We ran TM on tetragonal InAs (indium arsenide) in No. 87 (remark: doubtful) and found that its density of states within about 0.2 eV of the Fermi level is 0.466 states/eV per atom.